[transition-state theory on r2SCAN+rVV10] borophosphosilicate glass with three B and two P to 14 Si (modelled as Si28B6P4O75), reaction B-O + NH3 → B-NH2 + H-O of one molecule with one B-O bond, at one 1.36 Å bond picked for a low product, with the attacked B bonded to 3 O, and the leaving O to 1 B and 1 Si at an angle of 149° to the bond (remark: not checked against measurements; the glass is a bond-switching model; no tunnelling or back reaction): lg A at 25 °C (prefactor A in s⁻¹, incl. ZPVE contribution) = 15.0, log10 of the rate constant in s⁻¹ from the pre-reaction complex at 400 °C = 2.4, log10 per-bond rate (s⁻¹, equilibrated with 1 bar of gas, 400 °C) = 0.1, lg A at 400 °C (prefactor A in s⁻¹, incl. ZPVE contribution) = 14.0, log10 of the rate constant in s⁻¹ from the pre-reaction complex at 900 °C = 7.0, log10 per-bond rate (s⁻¹, equilibrated with 1 bar of gas, 900 °C) = 2.2
[B2GP-PLYP-D3(BJ)//ωB97X-D3(BJ)] the gas-phase dissociative electron attachment e⁻ + SiBr(OMe)3 → Si(OMe)3⁻ + Br (remark: not checked against measurements): reaction threshold energy from thermochemistry at 0 K = 3.09 eV
[r2SCAN] random wurtzite Al0.75Sc0.25N alloy: a-axis length = 3.224 Å, lattice constant c = 5.005 Å, ⟨d(Al-N)⟩ = 1.907 Å, ⟨d(N-Sc)⟩ = 2.074 Å
[PBE0-D3(BJ)] gas-phase reaction Zn(nacnac)2 → Zn(nacnac) + nacnac, nacnac: N,N'-dimethyl-2,4-pentanediiminato: R(Zn-N_LG) in the reactant, LG = leaving group = 1.974 Å, total Wiberg-Mayer bond index to the leaving ligand = 0.49, sum of Bader atomic charges over the leaving ligand in the reactant = -0.61 e, unrelaxed electronic dissociation energy = 444 kJ/mol
[LAK] Pd5CdAs (palladium cadmium arsenide) in P4/mmm, r2SCAN-optimized geometry: (ρ₀λ)_a, constant mean free path = 16.8 ×10⁻¹⁶ Ω m², ρλ along the c axis at constant λ = 13.2 ×10⁻¹⁶ Ω m², ρ·λ (constant-MFP model, with ρ taken as 3/Tr σ) = 15.4 ×10⁻¹⁶ Ω m²
[harmonic transition-state theory on RPBE//rev-vdW-DF2] reaction Ru(C6H6)(chd)* → Ru(chd)* + C6H6* on Ru(0001) precovered with 5.0 O per nm², 1.59 nm² cell, chd: 1,3-cyclohexadiene (remark: DFT didn't follow the whole path; the saddle is mainly another motion than the bond's breaking; may be too fast, as any rise to the separated fragments isn't counted; the reactant is unbound in this method, so this means little): log10 of the forward rate coefficient in s⁻¹ at 200 °C = -5.0, log10 of the forward rate coefficient in s⁻¹ at 300 °C = -2.0, log10 of the forward rate coefficient in s⁻¹ at 400 °C = 0.1
[PBE0-D3(BJ)] gas-phase reaction GeMe3(NiPr2) → GeMe3 + NiPr2 (remark: not checked against measurements): bond-breaking enthalpy at 298 K = 287.9 kJ/mol, ΔS of reaction at T = 298 K and p = 1 bar = 201 J/(mol K)
[HSE06 on r2SCAN geometries] low-density a-InGaZnO4 (ρ = 4.75 g/cm³), O atom (bonded to 1 In, 1 Ga and 1 Zn; 3.74 Å from the defect) at an O vacancy holding one H (charge -1; as H on metal; the missing O was bonded to 1 In and 2 Ga; nearest metals Ga at 1.6 Å, Ga at 1.8 Å, In at 2.3 Å, Zn at 3.2 Å and Zn at 3.2 Å) (remark: such values missed their lab check; a learned potential made the glass; metals trap two of the electrons, and in HSE06 such forms are almost never as stable as charge +1): ¹⁷O C_Q = 4.90 MHz